Calculated properties

At the at 0 K, r²SCAN level, GeSi2O6 (C2) shows a largest clamped Pockels coefficient r of 0.89 pm/V, a clamped n³r in the best direction of 3.6 pm/V and a largest clamped n³r over the permittivity along the field of 0.73 pm/V. According to DFT-r2SCAN, scheelite-type AgTcO4 (I41/a) (remark: without LO-TO splitting) has a highest zone-center phonon frequency of 896 cm⁻¹. According to DFT-r2SCAN, Sr4Re7O28Cl (P1) has a Debye mean of the sound speeds of 1.45 km/s, a highest sound speed in any direction of 3.16 km/s, a lowest sound speed in any direction of 0.83 km/s, an acoustic impedance of a polycrystal of 10.8 MRayl and a least lattice thermal conductivity at 300 K by Cahill's model of 0.38 W/(m K). According to DFT-HSE06, WAl2 (Fm-3m) has a density of 6.91 g/cm³. At the DFT-HSE06 level, ordered PbZr0.5Ti0.5O3 (I4mm) shows a net magnetic moment of 0.00 μB per atom. According to DFT-r2SCAN, TiRhAu2 (Pmmn) has a volume of 15.8 Å³ per atom. According to DFT-r2SCAN, CsRuIrAs2 (I-4m2) has a formation energy of -0.58 eV per atom. According to r²SCAN+rVV10, CsGeBr3 (cesium germanium bromide) (Pmc2_1) has a volume of 34.6 Å³ per atom. According to optB86b-vdW, 1T-tantalum disulfide (anion: S) has an energy of hydrolysis to H2S of -0.91 eV per H₂O. According to DFT-r2SCAN, Ti3N2H (Immm) has a volume of 9.4 Å³ per atom. In experiments on NH4NO2 (solid), the density is 1.69 g/cm³ (printed as specific gravity). At the HSE06+D3 level, NH4NO2 (Imm2) shows a computed least direct gap of 4.57 eV, a density of 1.24 g/cm³ and an energy above competing phases of 406 meV/atom. According to DFT-r2SCAN, CuAu5 (P-62m) has a net magnetic moment of 0.00 μB per atom. According to DFT-r2SCAN, ordered ZrSe1.5S0.5 (R-3m) has a computed least direct gap of 0.37 eV. At the r²SCAN+rVV10 level, Ba2MgCl6 (Fm-3m) shows a volume of 24.9 Å³ per atom. According to DFT-r2SCAN, LiZnSb (lithium zinc antimonide) (F-43m) (temperature: 300, grain: 50) has a share of the lattice thermal conductivity in r2SCAN at 300 K that is left in grains of 50 nm of 68 %. According to r²SCAN+rVV10, KLaSiSe4 (P2_1) has a computed band gap of 2.54 eV. At the r²SCAN+rVV10 level, Cu2Nb8O21 (C2/m) shows a formation energy of -2.70 eV per atom. At the r²SCAN+rVV10 level, Ir3Pt4Cu2 (I4/mmm) shows a formation energy of -0.06 eV per atom. According to DFT-PBEsol, BaMg2GeSi (I4mm) has a resistivity at 300 K of 48.3 μΩ cm. According to PET-OMAD, anharmonic (SCPH), static frequency at 300 K (on a structure that the potential relaxed and DFT didn't), AgCaCl3 (C2/m) (temperature: 300) has a static frequency of the lowest optical mode at Γ at 300 K by SCPH in a learned potential of 19 cm⁻¹. At the DFT-r2SCAN level, CdInGaS4 (R3m) shows a mean electron effective mass of 0.21 electron masses. According to a learned potential, quasi-harmonic to first order, on a structure that the potential relaxed and DFT didn't, Ba2CoMoO6 (Fm-3m) has a thermal expansion along c at 300 K by a learned potential of 10.1 10⁻⁶/K. According to r²SCAN+rVV10, RbAgSe4 (P212121) has a density of 4.99 g/cm³, an energy above competing phases of 0 meV/atom and a cohesive energy of 2.92 eV/atom. According to r²SCANh, Li3FeF6 (R3) has a formation energy of -3.04 eV per atom.